First-principles data

| formula | symmetry | case | method | E_f [eV] |
|---|---|---|---|---|
| Ba3Mo2O9 | R-3c | neutral Mo vacancy, Mo-rich | DFT (r2SCAN) | 11.84 |
| monoclinic vanadium trioxide | - | neutral O vacancy (Vac_O), O-rich conditions | DFT (r2SCAN) | 5.61 |
| NiGeO2 | P21 | neutral O vacancy, O-rich | r²SCAN+U | 4.08 |
| GaLaTe2 | Cmcm | neutral Ga vacancy (VGa), Ga-rich conditions | r²SCAN+rVV10 | 1.44 |
| Ag2GeTe2S | Cmc2_1 | neutral Ag vacancy (VAg), Ag-rich conditions | DFT (r2SCAN) | 0.36 |
| Ag3InI6 | C2 | neutral I vacancy, I-rich | r²SCAN+rVV10 | 1.85 |
| A-site-ordered perovskite Ru4Cu3LaO12 | - | neutral O vacancy (VO), O-rich conditions | DFT (r2SCAN) | 3.67 |
| eta-Hf3N2 | R-3m | neutral N vacancy (VN), N-rich conditions | DFT (r2SCAN) | 4.05 |
| PtAsS | P2_13 | neutral Pt vacancy (VPt), Pt-rich conditions | DFT (r2SCAN) | 0.90 |
| HfRhSr2O6 | P2_1/c | neutral O vacancy (VO), O-rich conditions | DFT (r2SCAN) | 3.40 |
| MgVO2 | I41/amd | neutral V vacancy, V-rich | r²SCAN+U | 0.75 |
| La2BaSe4 | I-42d | neutral La vacancy (VLa), La-rich conditions | r²SCAN+rVV10 | 8.13 |